Simulation summary

hexagonal ordered LiBaSb$_{0.5}$As$_{0.5}$ (P$\bar{6}$m2, No. 187), self-trapped electron polaron by r2SCAN+rVV10 (remark: no self-trapped carrier was found) => trapping energy 0.00 eV
kesterite AgCuZnSnSe$_4$, Sn-site vacancy by r2SCAN+rVV10 with HSE06 band edges (remark: further charges may be stable) => zero phonon line (electron capture at charge +1) 0.45 eV, relaxation energy (electron capture at charge +1) 0.50 eV, mean phonon energy (electron capture at charge +1) 9 meV, lower bound on the Huang Rhys factor (electron capture at charge +1) 56.4, classical barrier to nonradiative capture (electron capture at charge +1) 0.00 eV
tetragonal zircon BiVO4 (I41/amd), interstitial H by r2SCAN with HSE06 band edges (remark: further charges may be stable) => emission width at 300 K (hole capture at charge 0) 0.70 eV
BaCo2(AsO4)2 (R-3), (0001) surface, ending in half a plane of Ba over O by r2SCAN+U => surface energy 0.58 J/m²